DFT results

At the HSEsol level, a two-dimensional (2D) nanosheet of SbVSe$_4$ shows a calculated energy gap of 0.00 eV.

At the HSE06@PBE level, diantimony trioxide in Pccn, no. 56 ((001) biaxial strain, ε = +3%) shows a calculated energy gap of 3.17 eV. In experiments on unstrained Sb2O3 (orthorhombic, Pccn), the optical gap is 3.3 eV.

At the revTPSS level, Nb$_3$Mo$_3$Al$_2$ in Pmm2, no. 25 (uniaxially strained by -0.8% along [100]) shows a calculated energy gap of 0.00 eV.

According to PBEsol, zinc(II) sulfide in P6$_3$mc, no. 186 (in the ZnSe lattice) has a calculated energy gap of 1.50 eV. Experiment gives unstrained ZnS (2H, P63mc) a band gap of 3.91 eV (2 K, gap at Gamma).

According to PBE+D3(BJ), a sheet of CdMgCl4 has a calculated energy gap of 4.21 eV.

According to PBE0@PBE, InAlSb2 in R3m has a calculated energy gap of 1.40 eV.

At the PW91 level, B4 magnesium sulphide shows a calculated energy gap of 3.37 eV.

At the rev-vdW-DF2 level, SnReTe4 in P2/m shows a calculated energy gap of 0.00 eV.